Computed values

With r²SCAN, we obtain for Sc4Pt5In (P4/mmm) a bulk modulus of 148 GPa.